Computed values

Nb substituting for Hf (next to 4 Se and 2 Te) in Hf3ZrSe5Te3 (space group P1) (1 in 6) was studied in r2SCAN+D3(BJ) (remark: doubtful), where its ΔE_sub equals 2.1 eV.
P substituting for Se in Sr3SeTe2 (space group C2/m) (1 in 5) was studied in SevenNet-l3i5 (machine-learned potential), where its ΔE_sub equals 2.1 eV.
Within MS-B86bl, a selenium atom occupying an indium lattice site in zincblende InP (substitution level 1/16) (remark: doubtful: it includes the strain energy of another functional's geometry) is found to have a ΔE_sub of 3.5 eV.
A zirconium atom occupying a niobium lattice site in TiNbWO8 (space group No. 38) (substitution level 1/4) was studied in DFT-PBEsol (remark: doubtful: two programs disagree under PBEsol), where its ΔE_sub equals 0.4 eV.
A hafnium atom occupying a molybdenum lattice site in WMoSi2 (space group No. 99) (substitution level 1/8) was studied in MACE-MPA-0 (machine-learned potential), where its ΔE_sub equals 0.4 eV.
P substituting for Mg in MgCu2O3 (space group Pmmn) (1 in 8) was studied in r2SCAN+D3(BJ)-ATM (remark: doubtful: it includes the strain energy of another functional's geometry), where its ΔE_sub equals 3.0 eV.
A tellurium atom occupying a copper lattice site in SrCu2O2 (space group No. 141) (substitution level 1/12) was studied in DFT-PBEsol, where its ΔE_sub equals 0.7 eV.
Within hybrid DFT (HSE06), Pb substituting for Sn in Ni2AuSn (space group I4/mmm) (1 in 8) (remark: doubtful) is found to have a ΔE_sub of 0.9 eV.